Simulation summary

| Crystal | Space group | Functional | Remark | ΔEf [eV/atom] | experimental value |
|---|---|---|---|---|---|
| orthorhombic Sc₂Zn₄AlGa₃ | #21 | HSE06 | - | -0.29 | - |
| tetragonal HfPtNiSi₂ | #119 | r2SCAN+rVV10 | - | -0.79 | - |
| orthorhombic GaAlPN | #25 | r2SCAN | - | -0.63 | - |
| trigonal ordered ZnSe₀.₅Te₀.₅ | #156 | r2SCAN | - | -0.67 | - |
| orthorhombic Rb₂P₅N | #69 | PBEsol | - | 0.09 | - |
| orthorhombic ordered Cs₀.₂Rb₀.₈I | #71 | LDA | - | -1.83 | - |
| rhombohedral ordered Mg₀.₂₅Cd₀.₇₅Te | #160 | r2SCAN | - | -0.69 | - |
| rhombohedral In₆Si₅ | #167 | PET-MAD-S 1.6 (machine-learned potential) | - | 0.27 | - |
| tetragonal Ti₃NbPdPt | #139 | optB88-vdW | doubtful: it includes the strain energy of another functional's geometry | -0.53 | - |
| tetragonal Ti₄WIr₃ | #139 | HSE06 | doubtful: it includes the strain energy of another functional's geometry | -0.87 | - |
| orthorhombic TaNb₂AsP₂ | #44 | PBEsol | - | -0.95 | - |
| orthorhombic CaTiN₂ | #59 | PBEsol | - | -1.56 | - |
| In3BP4 | Pmm2 | LDA | - | -0.08 | - |
| orthorhombic Na₂CdPbS₂Se₂ | #42 | PBEsol | - | -0.58 | - |
| tetragonal ZnCuTeF | #129 | PET-MAD-S 1.6 (machine-learned potential) | - | -0.86 | - |
| rhombohedral copper indium telluride | #160 | rev-vdW-DF2 | - | -0.27 | CuInTe2 (I-42d): formation enthalpy -107.1 kJ/mol |
| tetragonal TaPd | #123 | RPA@r2SCAN | - | -0.31 | - |
| tetragonal In₄Co | #139 | r2SCAN | - | 0.13 | - |
| tetragonal BaAuIn₅ | #123 | HSE06 | - | -0.30 | - |
| orthorhombic Sc₉NiPd₂ | #71 | r2SCAN | - | -0.39 | - |
| tetragonal Ga₃Al₄Sb₇ | #119 | PET-MAD-S 1.6+D3(BJ) (machine-learned potential) | - | -0.22 | - |
| Sc3As2 | R-3m | HSE06 | - | -0.99 | - |
| rhombohedral Pb₃CdSnS₅ | #160 | SCAN | doubtful: it includes the strain energy of another functional's geometry | -0.58 | - |
| rhombohedral Hg₂Be₃S₃Te₂ | #160 | r2SCAN | - | -0.45 | - |
| monoclinic TlK₂InCl₄ | #10 | LDA | - | -1.53 | - |
| trigonal Ti₂S | #164 | RPA@r2SCAN | - | -1.04 | - |
| orthorhombic Mg₂La₃ScZr₂O₂ | #69 | PBEsol | - | -1.13 | - |
| rhombohedral SrNiAuCd | #160 | PBEsol | - | -0.27 | - |
| tetragonal Sc₂TiGaC | #123 | r2SCAN | - | -0.77 | - |
| rhombohedral Zr₂V₃Cr | #166 | HSE06 | - | 0.19 | - |
| Y2PdNiAl4 | Amm2 | PET-OMat-S (machine-learned potential) | - | -0.72 | - |
| orthorhombic AuAg | #51 | PBEsol | - | -0.05 | Ag0.5Au0.5 (alloy, Fm-3m): formation enthalpy -0.95 kcal/mol (solid solution) |